* monoclinic HfSi4TiW2 (Pm, #6): MACE-MPA-0 (machine-learned potential) (remark: doubtful: it relaxed to a cell whose proportions differ from the given one's by over 8%) lowest optical phonon at the zone centre (negative if imaginary) 73.86 cm⁻¹
* tetragonal Bi5Ga3In2 (I-4m2, #119), +1.6% (100) biaxial strain: PBEsol lowest optical phonon at the zone centre (negative if imaginary) 24.33 cm⁻¹
* tetragonal AlCuS4Zn2 (I-42m, #121): PET-OMAD-S (machine-learned potential) lowest optical phonon at the zone centre (negative if imaginary) 85.95 cm⁻¹, mean lattice thermal conductivity at 300 K 14.26 W/(m K), lattice thermal conductivity across the c axis at 300 K 14.28 W/(m K), lattice thermal conductivity along the c axis at 300 K 14.21 W/(m K), mean lattice thermal conductivity at 300 K with a single isotope of each element 14.54 W/(m K)
* CdTi2C (R3m): PBEsol lowest optical phonon at the zone centre (negative if imaginary) 84.77 cm⁻¹